DFT results

Crystal, Symmetry, Case, Functional, Remark, Result
monoclinic K2IrO4, C2/m, -, GGA-PBEsol, -, lowest q = 0 optical phonon frequency ν_opt (minus sign if imaginary) 83.36 cm^-1
orthorhombic In3AlAs3Sb, Pmm2, "neutral aluminum antisite on the antimony site, pure-element reservoirs, 32-atom supercell", GGA-PBEsol, doubtful, E_f 2.3 eV